First-principles data

Task: estimate the B2GP-PLYP-D3(BJ)//ωB97X-D3(BJ) result for gaseous Zr(vinyl)(NMe2)3 (name: tris(dimethylamido)(vinyl)zirconium) (remark: not checked against measurements; the ion is at best metastable).
Answer: adiabatic electron affinity (AEA) -0.23 eV and negative-ion vertical detachment energy 0.28 eV

Q: What does CCSD(T)//ωB97X-D3(BJ) give for gaseous WI6 (name: tungsten hexaiodide) (remark: not checked against measurements; the neutral has a lower form; this method's vertical and adiabatic electronic energies are in an impossible order, so at least one is poor)?
A: The adiabatic electron affinity (AEA) is 4.21 eV.

Task: estimate the PBE0-D3(BJ)//ωB97X-D3(BJ) result for gaseous Ni(CO)2(NCMe) (name: (acetonitrile)dicarbonylnickel) (remark: not checked against measurements; the ion may have a lower form).
Answer: adiabatic electron affinity (AEA) 0.44 eV

Q: What does CCSD(T)//ωB97X-D3(BJ) give for gaseous ZrF4(NCMe) (name: (acetonitrile)tetrafluorozirconium) (remark: not checked against measurements; the ion may have a lower form)?
A: The adiabatic electron affinity (anion optimises to a rearranged structure) is 0.64 eV.

Q: What does ωB97M-V//ωB97X-D3(BJ) give for gaseous NbCl3(NHtBu) (name: (tert-butylamido)trichloroniobium) (remark: not checked against measurements)?
A: The adiabatic electron affinity (AEA) is 1.83 eV.

Task: estimate the ωB97M-V//ωB97X-D3(BJ) result for gaseous W(CO)3(NCMe) (name: (acetonitrile)tricarbonyltungsten) (remark: not checked against measurements).
Answer: adiabatic electron affinity (anion optimises to a rearranged structure) 2.11 eV

Q: What does B2GP-PLYP-D3(BJ)//ωB97X-D3(BJ) give for gaseous Cr(CO)5(N2) (name: pentacarbonyl(dinitrogen)chromium) (remark: not checked against measurements; spin-contaminated)?
A: The adiabatic electron affinity (anion is a weakly bound complex of fragments) is 0.71 eV and the anion VDE (anion is a weakly bound complex of fragments) is 2.05 eV.

Q: What does PBE0-D3(BJ)//ωB97X-D3(BJ) give for gaseous MgCp(NEt2) (name: (cyclopentadienyl)(diethylamido)magnesium) (remark: not checked against measurements; the ion is at best metastable)?
A: The adiabatic electron affinity (AEA) is -0.04 eV and the negative-ion vertical detachment energy is 0.84 eV.

Q: What does r2SCAN-D4//ωB97X-D3(BJ) give for gaseous MoCp2 (name: bis(cyclopentadienyl)molybdenum)?
A: The adiabatic electron affinity (AEA) is 0.50 eV.

Task: estimate the B2GP-PLYP-D3(BJ)//ωB97X-D3(BJ) result for gaseous MnCp(CO)2(NH3) (name: amminedicarbonyl(cyclopentadienyl)manganese) (remark: not checked against measurements; the double hybrid and the other functionals disagree; spin-contaminated).
Answer: adiabatic electron affinity (anion is a weakly bound complex of fragments) -0.58 eV

Task: estimate the PBE0-D3(BJ)//ωB97X-D3(BJ) result for gaseous AlMe2(PH3) (name: dimethyl(phosphine)aluminium) (remark: not checked against measurements; another form is lower in this method).
Answer: adiabatic electron affinity (anion is a weakly bound complex of fragments) 0.45 eV and anion VDE (anion is a weakly bound complex of fragments) 1.17 eV

Q: What does PBE0-D3(BJ)//ωB97X-D3(BJ) give for gaseous MoCl(NCMe)2 (name: bis(acetonitrile)chloromolybdenum) (remark: not checked against measurements; the ion may have a lower form)?
A: The adiabatic electron affinity (AEA) is 1.33 eV.